Task: estimate the HISS result for Mn_Co (site 1 of 2) in cubic MgCo (Fd-3m, No. 227) (1 in every 12 substituted) (remark: doubtful).
Answer: total spin moment ms of the cell 25.08 μ_B

Task: estimate the r2SCAN meta-GGA result for neutral H_i in trigonal RbMgIrCl6 (P312, No. 149) (27-site supercell).
Answer: total spin moment ms of the cell 1 μ_B

Q: What does r2SCAN meta-GGA give for Sb_Se in rhombohedral HfSeH2 (R3m, No. 160) (1 in every 16 substituted) (remark: doubtful)?
A: The total spin moment ms of the cell is 0.250 μ_B and the maximum atom-resolved spin moment is 0.056 μ_B.

Task: estimate the DFT (PBEsol) result for Mn_Pb (3-fold site) in minium (Pb3O4) (1 in every 12 substituted) (remark: doubtful: the moment doesn't fit the electron count, so bands are partly filled on this k-mesh).
Answer: total spin moment ms of the cell 3.167 μ_B and maximum atom-resolved spin moment 2.846 μ_B

Task: estimate the r2SCAN meta-GGA result for Se_I (next to 3 K, 2 Na and 1 Tl) in monoclinic K2NaTlI4 (P2/m, No. 10) (1 in every 16 substituted).
Answer: total spin moment ms of the cell 1 μ_B and maximum atom-resolved spin moment 0.373 μ_B

Q: What does r²SCAN+rVV10 give for neutral Va_Zn in orthorhombic RbKZnGe (Amm2, No. 38) (32-site supercell) (remark: doubtful)?
A: The total spin moment ms of the cell is 0.250 μ_B and the maximum atom-resolved spin moment is 0.029 μ_B.

Q: What does r2SCAN meta-GGA give for a neutral Lu-on-K antisite in KLuO2 (R-3m) (28-atom cell)?
A: The total spin moment ms of the cell is 1.938 μ_B and the maximum atom-resolved spin moment is 0.531 μ_B.

Task: estimate the r2SCAN meta-GGA result for neutral Va_V in orthorhombic FeVO4 (Imma, No. 74) (24-site supercell).
Answer: total spin moment ms of the cell 1 μ_B and maximum atom-resolved spin moment 3.230 μ_B